Simulation summary

With ωB97X-D3(BJ), we obtain for the product adduct in the gas-phase ligand-exchange reaction of WH3(O)Cl with AlH3 to give WH4(O) and AlH2Cl (spin multiplicity 1) a Mayer bond order of the additional O–Al bond between the two reactants of 0.74 and a sum of Hirshfeld charges on the atoms of the first reactant of -0.20 e.